formula	symmetry	system	theory	result
ordered Hf₀.₅Ti₀.₅V₂	F-43m, No. 216	-	HISS+SOC	D(E) averaged from about 0.2 eV below to about 0.2 eV above EF 1.648 states/eV per atom
Ir2CdAl	P4/mmm	-	HSE03	D(E) averaged from about 0.2 eV below to about 0.2 eV above EF 0.234 states/eV per atom; ⟨vF⟩ 9.536 10⁵ m/s; VRH shear modulus G 97.42 GPa; polycrystalline Young's modulus (Hill) 252.0 GPa; elastic constant C11 333.9 GPa; elastic constant C12 133.5 GPa
PtCuPd₄Fe₂	Cmmm, No. 65	external pressure of 12 GPa	GGA-PBEsol	D(E) averaged from about 0.2 eV below to about 0.2 eV above EF 0.678 states/eV per atom; spin polarization around the Fermi energy -33.71 %; max. atomic spin moment ms 3.166 Bohr magnetons
InY₃O	Pm-3m, No. 221	-	HSE06 hybrid DFT	D(E) averaged from about 0.2 eV below to about 0.2 eV above EF 0.491 states/eV per atom
Sn₂AgNi₂Pd	Cmmm, No. 65	+2.4% (100) biaxial strain	optB88-vdW	D(E) averaged from about 0.2 eV below to about 0.2 eV above EF 0.543 states/eV per atom; strain energy per atom 8.003 meV per atom; ⟨σ∥⟩ (tension positive) 2.836 GPa
SnPdAg	Cm, No. 8	lattice fixed to that of AgInSn	OFR2	D(E) averaged from about 0.2 eV below to about 0.2 eV above EF 0.485 states/eV per atom; ⟨vF⟩ 5.953 10⁵ m/s
Pt5Zn	P4/mmm	-	MS1	D(E) averaged from about 0.2 eV below to about 0.2 eV above EF 1.173 states/eV per atom
LaCa₂P₂	R-3m, No. 166	-	r2SCAN+D3(BJ)	D(E) averaged from about 0.2 eV below to about 0.2 eV above EF 0.269 states/eV per atom
Bi₃GaHf₂	P-4m2, No. 115	external pressure of 3 GPa	optB88-vdW	D(E) averaged from about 0.2 eV below to about 0.2 eV above EF 0.464 states/eV per atom
MgHf	P4/nmm, No. 129	lattice fixed to that of HfCd	GGA-PBEsol	D(E) averaged from about 0.2 eV below to about 0.2 eV above EF 0.653 states/eV per atom; Drude ħω_p (rms average over x, y and z) 4.249 eV; unscreened plasma energy in the basal plane 4.635 eV; ħω_p,c 3.346 eV; mean ρ0 × λ over crystal directions 15.08 10⁻¹⁶ Ω m²; resistivity–mean free path product in the basal plane 12.64 10⁻¹⁶ Ω m²
La3As2O	Immm	-	HSE06 hybrid DFT	D(E) averaged from about 0.2 eV below to about 0.2 eV above EF 0.255 states/eV per atom; VRH shear modulus G 40.90 GPa; polycrystalline Young's modulus (Hill) 104.8 GPa; Hill-averaged Poisson ratio 0.281; polycrystalline P-wave velocity 4.578 km/s; transverse acoustic velocity vT in polycrystalline form 2.526 km/s
MoTiRu₂Si₄	Pm, No. 6	-	DFT-LDA	D(E) averaged from about 0.2 eV below to about 0.2 eV above EF 0.673 states/eV per atom
Al₅Cu	P-62m, No. 189	-	LDA (VWN)	D(E) averaged from about 0.2 eV below to about 0.2 eV above EF 0.407 states/eV per atom
Li2Ga	Cmcm	-	DFT-LDA	D(E) averaged from about 0.2 eV below to about 0.2 eV above EF 0.229 states/eV per atom
GeSe₂	P6₃mc, No. 186	-4.5% (0001) biaxial strain	HSE06 hybrid DFT	D(E) averaged from about 0.2 eV below to about 0.2 eV above EF 0.111 states/eV per atom
BiIn₄Sb₃	I4mm, No. 107	external pressure of 2 GPa	sX-LDA	D(E) averaged from about 0.2 eV below to about 0.2 eV above EF 0.224 states/eV per atom